Calculated properties

When Na3NbS2Se2 [Cmm2] (on the lattice of Ag3NbS2Se2) is calculated with LDA+SOC, the theoretical E_g (direct) is 2.286 eV.